Computed values

- orthorhombic RuTeS in Pbca, #61, (001) facet: r2SCAN surface energy 0.9 J/m2
- Tb2MgNi9Cu3B3 in R-3m, interstitial C: r2SCAN (remark: 4f moments left out) change of the cell's net moment with one C atom added 0.00 μB
- hexagonal Zn2Mo3O8 in P63mc, #186: r2SCAN net moment 0.0 μB/atom
- cubic Mg2Sn3Se8 in P213, #198: r2SCAN+rVV10 net moment 0.0 μB/atom
- orthorhombic CoGeTeO6 in Cmm2, #35: r2SCAN+U density 6.29 g/cm³
- ScNi3Cu2 in P213: r2SCAN energy of formation -0.3 eV/atom
- tetragonal Na2BaGeTe4 in I-42m, #121: r2SCAN+rVV10 volume 35 Å³/atom
- monoclinic CsTlGa2S4 in C2/c, #15: r2SCAN volume 28 Å³/atom
- SrGa6Al6O19 in P63mc: r2SCAN net moment 0.0 μB/atom
- orthorhombic Tb2CdS4 in Pnma, #62: HSE06 (remark: 4f levels left out) theoretical band gap 3.3 eV
- rhombohedral lead(II) titanate in R-3, #148, (0001) facet: r2SCAN surface energy 0.0 J/m2
- monoclinic Mg2Si2AsP3 in C2, #5: r2SCAN volume 21 Å³/atom
- TlCuMgCdS4 in I-4: r2SCAN+rVV10 theoretical band gap 0.5 eV
- rhombohedral CuZn6Be6InS14 in R3, #146: r2SCANh volume 18 Å³/atom
- orthorhombic Ac2GaN2 in Cmcm, #63: r2SCAN shear modulus 56 GPa, Young's modulus 141 GPa
- trigonal LaInAs2 in P3m1, #156: r2SCAN+rVV10 bulk modulus 58 GPa
- orthorhombic MgRu4Ga12 in Amm2, #38: r2SCAN energy of formation -0.3 eV/atom
- orthorhombic KSi3As2P in Pbam, #55: HSE06 theoretical least direct gap 2.30 eV
- Y3Si4 in Cmcm: r2SCAN+rVV10 theoretical band gap 0.0 eV
- monoclinic SbO(SO4)F in P21/c, #14: r2SCAN+rVV10 energy of formation -1.5 eV/atom
- Zn3Ga4Al3Ge3N13 in C2221: r2SCAN energy of formation -0.7 eV/atom
- 3R-tungsten(IV) sulfide in R3m, #160: DD-r2SCANH with spin-orbit coupling theoretical band gap 1.5 eV; vs observed: optical gap 2.07 eV (3R)
- chalcopyrite MgSnSb2: the study of doping limits (r2SCAN+rVV10, against HSE06's band edges) n-type doping limit below the conduction-band bottom 0.02 eV, p-type doping limit above the valence-band top 0.14 eV
- NaCaSb in F-43m: r2SCAN+rVV10 volume 33 Å³/atom